Simulation summary

Q: What does r2SCAN give for La2Al2PbGe3 (P3m1, trigonal)?
A: The energy of formation is -0.51 eV/atom.